Simulation summary

r²SCAN+D3(BJ)-ATM predicts that tetragonal Cu$_{4}$Si (space group No. 87) (+1% uniaxial deformation along [110]) has a DOS near E$_{F}$ (about ±0.2 eV) of 0.243 states/eV per atom, a ΔE vs. the undeformed cell of 0.537 meV atom⁻¹ and an applied uniaxial stress (σ > 0 for tension) of 1.458 GPa.

DFT-HSE06 gives Sc4BiSe3 (space group Pmmm) (+2.4% uniaxial strain along [010], other dimensions held) a DOS near E$_{F}$ (about ±0.2 eV) of 0.461 states/eV per atom, a ΔE vs. the undeformed cell of 6.939 meV atom⁻¹ and an applied uniaxial stress (σ > 0 for tension) of 3.994 GPa.

DFT-PBEsol predicts that NiRu3Co2 (space group Amm2) has a DOS near E$_{F}$ (about ±0.2 eV) of 1.211 states/eV per atom, a spin polarisation in the vicinity of the Fermi level of -7.30 % and a largest on-site spin moment of 1.101 Bohr magnetons.

r²SCAN+rVV10 predicts that cubic perovskite strontium ferrate(IV) (space group No. 221) (under biaxial strain of +2% in the (111) plane) has a DOS near E$_{F}$ (about ±0.2 eV) of 0.149 states/eV per atom, a spin polarisation in the vicinity of the Fermi level of 34.01 % and a largest on-site spin moment of 3.426 Bohr magnetons. Measurements on unstrained SrFeO3 (perovskite, Pm-3m) find an ordered moment of 2.7 μB (for Fe, 77 K, helical spin structure).

DFT (LDA) gives hexagonal Hf$_{4}$AlC$_{2}$As (space group No. 187) (lattice parameters set to Hf$_{4}$SnC$_{2}$As values) a DOS near E$_{F}$ (about ±0.2 eV) of 0.432 states/eV per atom.

AM05 predicts that tetragonal UAsTe (space group No. 129) has a DOS near E$_{F}$ (about ±0.2 eV) of 2.681 states/eV per atom, a spin polarisation in the vicinity of the Fermi level of 86.48 % and a largest on-site spin moment of 2.094 Bohr magnetons. In the lab, UAsTe (UGeTe type, I4/mmm) shows an ordered moment of 1.6 μB (for U).

DFT-HSE06 predicts that NaCl-type mercury monoxide has a DOS near E$_{F}$ (about ±0.2 eV) of 0.262 states/eV per atom and an avg. Fermi velocity v$_{F}$ of 3.287 10⁵ m/s.

DFT-r2SCAN predicts that triclinic Ti$_{2}$Co$_{3}$NiSiGe$_{3}$ (space group No. 1) (-2% uniaxial deformation along [100]) has a DOS near E$_{F}$ (about ±0.2 eV) of 0.672 states/eV per atom, a ΔE vs. the undeformed cell of 3.898 meV atom⁻¹ and an applied uniaxial stress (σ > 0 for tension) of -5.034 GPa.

DFT-HSE06 gives tetragonal NbPt$_{3}$ (space group No. 139) (under biaxial strain of +2.4% in the (001) plane) (remark: doubtful: the average over energy may be far from the value at the Fermi level itself, and can even change the other way) a DOS near E$_{F}$ (about ±0.2 eV) of 0.294 states/eV per atom.

DFT-PBEsol gives orthorhombic Ta$_{3}$W$_{2}$Nb$_{3}$ (space group No. 44) a DOS near E$_{F}$ (about ±0.2 eV) of 1.037 states/eV per atom.

DFT-PBEsol gives trigonal tungsten hemicarbide (space group No. 162) (-0.8% uniaxial deformation along [0001]) a DOS near E$_{F}$ (about ±0.2 eV) of 0.563 states/eV per atom, a ΔE vs. the undeformed cell of 0.908 meV atom⁻¹ and an applied uniaxial stress (σ > 0 for tension) of -2.846 GPa.

vdW-DF3-opt1 predicts that TiWPtSi3 (space group Amm2) has a DOS near E$_{F}$ (about ±0.2 eV) of 0.580 states/eV per atom.

DFT-PBEsol gives orthorhombic Mo$_{3}$RuCN (space group No. 44) (+1% uniaxial deformation along [100]) (remark: doubtful: the average over energy may be far from the value at the Fermi level itself, and can even change the other way) a DOS near E$_{F}$ (about ±0.2 eV) of 0.663 states/eV per atom.

DFT (LDA) predicts that trigonal Sr$_{2}$In$_{6}$Ga (space group No. 164) (remark: doubtful) has a DOS near E$_{F}$ (about ±0.2 eV) of 0.380 states/eV per atom.

v2-sregTM gives tetragonal Cr$_{3}$HfCN$_{3}$ (space group No. 123) a DOS near E$_{F}$ (about ±0.2 eV) of 0.265 states/eV per atom, a spin polarisation in the vicinity of the Fermi level of 29.13 % and a largest on-site spin moment of 2.721 Bohr magnetons.

MS1 gives tetragonal W$_{2}$NbGe$_{2}$ (space group No. 127) a DOS near E$_{F}$ (about ±0.2 eV) of 0.739 states/eV per atom.